## monoclinic zirconia, substitutional Pd on the Zr site, charge +1, spin 1/2, about C1 symmetry, nucleus: Zr with 7 O at 2.04 to 2.30 Å, 4.78 Å from the atom with the most spin
HSE06 results
remark: hardly checked against measurements for such a metal; a lower, rearranged state exists; the isotropic part is numerically unsure by about 3 MHz; the isotropic part lacks core polarization
isotropic hyperfine parameter a for zirconium-91: -0.56 MHz

## HfZrO4 (HZO) (Pc), substitutional Ta on the Hf site next to interstitial H, polar orthorhombic phase, Hf and Zr in alternate (001) planes, charge +1, spin 1/2, about C1 symmetry, nucleus: Zr with 7 O at 2.04 to 2.25 Å, 3.46 Å from the atom with the most spin
r2SCAN on HSE06 geometries results
remark: hardly checked against measurements for such a metal; this charge is never the stable one; the isotropic part is numerically unsure by about 3 MHz; the isotropic part lacks core polarization; in a test radical the isotropic part was over 25% off the all-electron value
isotropic hyperfine parameter a for zirconium-91: -9.37 MHz

## zircon (ZrSiO4), substitutional Y on the Zr site next to a vacancy on the O sublattice, charge 0, spin 1/2, about Cs symmetry, nucleus: Zr with 7 O at 2.08 to 2.25 Å, 3.14 Å from the atom with the most spin
PBEsol on HSE06 geometries results
remark: this charge is never the stable one; the isotropic part is numerically unsure by about 3 MHz; the isotropic part lacks core polarization
isotropic hyperfine parameter a for zirconium-91: 3.01 MHz